r2SCAN gives RuAl2 (space group Fm-3m) a ΔHf of -0.37 eV/atom.
r2SCAN gives tetragonal Bi₃O₄Br (space group P4/mmm, no. 123) a calculated minimum direct energy gap of 1.994 eV.
HSE06 gives rhombohedral Bi₆O₈S (space group R3̄, no. 148) (at 10 gigapascals) a calculated minimum direct energy gap of 2.788 eV.
HSEsol predicts that orthorhombic Pb₂SnSTeSe (space group Cmcm, no. 63) has a calculated E_gap of 0.46 eV.
PBEsol predicts that Al5CoPd3Pt (space group Pmm2) has a mean density of states in a window of roughly ±0.2 eV centred on EF of 0.386 states/eV per atom, a spin polarisation of the electronic states near the Fermi level of -0.31 % and a largest local spin magnetic moment μ_spin of 0.470 μB.
r2SCAN gives orthorhombic Cu₃Ag (space group Pmmn, no. 59) a mean density of states in a window of roughly ±0.2 eV centred on EF of 0.317 states/eV per atom.
PBEsol gives Co2Ag2Ir3 (space group Cm) (+1.6% biaxial strain in the (001) plane) a maximum distance from Ir to its first-shell neighbors of 3.199 Å and an ε⊥ (normal to the (001) plane) of -1.577 %.
HSE06 gives trigonal Zn₃SSe₂ (space group P3m1, no. 156) a CBM effective mass of 0.16 m_0.
LDA gives Sc2AlGaN4 (space group Pm) (at 20 GPa) a calculated E_gap of 1.46 eV.
r2SCAN+D3(BJ) predicts that monoclinic C₂₂H₁₈B₂ (space group P2₁/c, no. 14) (at 2 gigapascals) has a mh* (harmonic average over directions) of 2.490 m_0.
BLYP gives SrB2PbSe6 (space group R-3) a V/N of 31.5 Å3/atom.
As measured, ZrSi2 (Cmcm) has a band gap of 0 eV (metallic, no gap). HSE06 gives hexagonal ZrSi₂ (space group P6₂22, no. 180) a calculated E_gap of 0.00 eV.